{"compound": "ScCu2P2", "space_group": "P-3m1", "method": "r2SCAN", "interband ε2 (0.5 eV)": 14, "interband ε2 (0.75 eV)": 8.9, "interband ε2 (1 eV)": 6.2, "interband ε2 (1.25 eV)": 6.4, "interband ε2 (1.5 eV)": 7.4, "interband ε2 (2 eV)": 8.9}
{"compound": "Mg2PtCu", "space_group": "P4/mmm", "method": "r2SCAN", "interband ε2 (0.5 eV)": 54, "interband ε2 (0.75 eV)": 40, "interband ε2 (1 eV)": 36, "interband ε2 (1.25 eV)": 30, "interband ε2 (1.5 eV)": 17, "interband ε2 (2 eV)": 13}
{"compound": "CaY2AgAu2Al3", "space_group": "Amm2", "method": "r2SCAN", "interband ε2 (3 eV)": 12, "interband ε2 (5 eV)": 6.1}
{"compound": "B8 aluminum phosphide", "method": "r2SCAN", "interband ε2 (0.5 eV)": 2.1, "interband ε2 (0.75 eV)": 1.2, "interband ε2 (1 eV)": 1.3, "interband ε2 (1.25 eV)": 0.82, "interband ε2 (1.5 eV)": 0.43, "interband ε2 (2 eV)": 5.1}